magnesium cobalt arsenide MgCoAs (Pnma); hybrid DFT (HSE06); DOS within ~0.4 eV of EF: 0.416 states/eV per atom
BaIrAl2In2 (Pmc21); vdW-DF3-opt1; DOS within ~0.4 eV of EF: 0.321 states/eV per atom
hafnium titanium indium carbide Hf₂TiInC (P2/m), Cd_{In} defect, substitution level 1/6; DFT-PBEsol (remark: doubtful: it relaxed to a cell whose proportions differ from the given one's by over 8%); DOS within ~0.4 eV of EF: 0.628 states/eV per atom
calcium copper germanide CaCu₂Ge (P6₃/mmc), neutral Cuᵢ defect, periodic cell with 32 atoms; rev-vdW-DF2; DOS within ~0.4 eV of EF: 0.332 states/eV per atom
ScHfZr₂Ti₄ intermetallic (Amm2); TM; DOS within ~0.4 eV of EF: 1.134 states/eV per atom
Mo₅Ge₃C (P6₃/mcm), B_{C} defect, substitution level 1/4; HISS; DOS within ~0.4 eV of EF: 0.446 states/eV per atom
CrB-type nickel monoboride; vdW-DF3-opt2; DOS within ~0.4 eV of EF: 0.312 states/eV per atom
Sc₃Rh₂In₃ intermetallic (P6̄2m), Ir_{Rh} defect, substitution level 1/6; HISS; DOS within ~0.4 eV of EF: 0.432 states/eV per atom
MgScGa₆ intermetallic (P4/mmm), Ge_{Ga} defect (site 1 of 2), substitution level 1/24; DFT (r2SCAN); DOS within ~0.4 eV of EF: 0.370 states/eV per atom
MgAl₁₁N₈As₄ (P3m1), pair in the far arrangement; DFT-PBEsol; DOS within ~0.4 eV of EF: 0.096 states/eV per atom; pair interaction energy E_int (negative values indicate attraction): -0.224 eV
Ni₂B (dinickel boride) (Fm3̄m), neutral V_{Ni} defect, periodic cell with 24 atoms; DFT (r2SCAN); DOS within ~0.4 eV of EF: 0.345 states/eV per atom
Ca₄AsP₇ (Cm); r2SCAN+rVV10; DOS within ~0.4 eV of EF: 0.175 states/eV per atom